DFT results

| Compound | Space group | Case | Theory | Remark | Result |
|---|---|---|---|---|---|
| Al3NO3 | R-3m | neutral N vacancy, 56-atom cell | PBE+D3 | - | net spin magnetization integrated over the cell 1 Bohr magnetons; maximum local spin moment 0.088 Bohr magnetons |
| 6H-ZnS | P6_3mc | Br-for-S substitution (site 3 of 3), dopant: Br, 16.7% | PBE | doubtful | net spin magnetization integrated over the cell 0.245 Bohr magnetons; maximum local spin moment 0.066 Bohr magnetons |
| Al8P4Sb3As | R3m | neutral Sb vacancy, supercell size: 32 atoms | PBEsol | doubtful | net spin magnetization integrated over the cell 0.334 Bohr magnetons; maximum local spin moment 0.025 Bohr magnetons |
| TiBrCl | P4/nmm | neutral Ti-on-Br antisite defect, supercell size: 24 atoms | LDA | doubtful | net spin magnetization integrated over the cell 15 Bohr magnetons; maximum local spin moment 1.546 Bohr magnetons |
| WSeTe | - | P-for-Se substitution in a sheet, 1 of 12 replaced | r2SCAN+D3(BJ)-ATM | - | net spin magnetization integrated over the cell 1 Bohr magnetons; maximum local spin moment 0.201 Bohr magnetons |
| Ga3AlAs4 | P-42m | Fe substituting for Ga (site 2 of 2), under -1.2% of biaxial strain in the (001) plane, 1 in 12 | r2SCAN | - | net spin magnetization integrated over the cell 5 Bohr magnetons; maximum local spin moment 3.514 Bohr magnetons |
| Ga2AlP3 | P3m1 | neutral Ga interstitial, supercell size: 36 atoms | PBE | doubtful | net spin magnetization integrated over the cell 0.097 Bohr magnetons; maximum local spin moment 0.003 Bohr magnetons |
| CuCrS2 | R3m | Te substituting for S (4-fold site), 1 in 14 | AM05 | - | net spin magnetization integrated over the cell 21 Bohr magnetons; maximum local spin moment 2.601 Bohr magnetons |
| 2H graphite (C) | - | substitutional B impurity (site 1 of 2), 1 of 36 replaced | rev-vdW-DF2 | doubtful | net spin magnetization integrated over the cell 0.176 Bohr magnetons; maximum local spin moment 0.011 Bohr magnetons |
| ordered Sn0.125Si0.875 | R3 | neutral Sn vacancy, supercell size: 32 atoms | LDA | doubtful | net spin magnetization integrated over the cell 0.000 Bohr magnetons |
| GeBiScTe4 | - | neutral Sc vacancy in a sheet, supercell size: 28 atoms | WC | doubtful: the cell, or its vacuum, may be too small for this result | net spin magnetization integrated over the cell 1 Bohr magnetons; maximum local spin moment 0.490 Bohr magnetons |
| MgFeF4 | Cmmm | neutral Fe vacancy, supercell size: 24 atoms | PBE | - | net spin magnetization integrated over the cell 14 Bohr magnetons; maximum local spin moment 4.093 Bohr magnetons |
| ordered W0.5Mo0.5O2 | P-6m2 | neutral W interstitial, supercell size: 24 atoms | LDA | doubtful: the moment doesn't fit the electron count, so bands are partly filled on this k-mesh | net spin magnetization integrated over the cell 2.144 Bohr magnetons; maximum local spin moment 1.815 Bohr magnetons |
| wurtzite Si0.5Ge0.5 | P6_3mc | As-for-Ge substitution, dopant: As, 25% | r2SCAN+rVV10 | doubtful | net spin magnetization integrated over the cell 0.109 Bohr magnetons; maximum local spin moment 0.020 Bohr magnetons |
| cubic HgTe | F-43m | Bi-for-Te substitution, dopant: Bi, 12.5% | AM05 | doubtful: the smearing may have much effect on the result | net spin magnetization integrated over the cell 0.014 Bohr magnetons; maximum local spin moment 0.002 Bohr magnetons |
| TiSiO4 | P2 | F-for-O substitution (site 2 of 6), 1 of 24 replaced | PBEsol | - | net spin magnetization integrated over the cell 1 Bohr magnetons; maximum local spin moment 0.296 Bohr magnetons |
| α-PbF2 | Pnma | In-for-Pb substitution, 1 of 8 replaced | r2SCAN | - | net spin magnetization integrated over the cell 1 Bohr magnetons; maximum local spin moment 0.476 Bohr magnetons |
| CsAlO2 | Fd-3m | neutral Al vacancy, supercell size: 32 atoms | PBE | - | net spin magnetization integrated over the cell 2.999 Bohr magnetons; maximum local spin moment 0.529 Bohr magnetons |
| Cu2FeSnS4 | Fmm2 | Ag-for-Cu substitution, 1 of 8 replaced | PBE | - | net spin magnetization integrated over the cell 0.000 Bohr magnetons; maximum local spin moment 2.930 Bohr magnetons |
| NaBiTi2O6 | R3 | neutral Bi vacancy, 40-atom cell | r2SCAN | - | net spin magnetization integrated over the cell 1 Bohr magnetons; maximum local spin moment 0.198 Bohr magnetons |
| ScGaAlN3 | Imm2 | neutral N vacancy (site 2 of 3), supercell size: 30 atoms | PBE | doubtful | net spin magnetization integrated over the cell 0.262 Bohr magnetons; maximum local spin moment 0.029 Bohr magnetons |
| Ga2Al2P3As | R3m | neutral Al vacancy (next to 3 As and 1 P), supercell size: 32 atoms | LDA | doubtful | net spin magnetization integrated over the cell 0.170 Bohr magnetons; maximum local spin moment 0.033 Bohr magnetons |
| InGa2N3 | P3m1 | Fe substituting for Ga (site 2 of 2), 1 in 8 | LDA | - | net spin magnetization integrated over the cell 5.001 Bohr magnetons; maximum local spin moment 3.626 Bohr magnetons |
| BiSbSeTe2 | - | Zn-for-Sb substitution in a sheet, dopant: Zn, 25% | HSE06 | doubtful | net spin magnetization integrated over the cell 0.499 Bohr magnetons; maximum local spin moment 0.037 Bohr magnetons |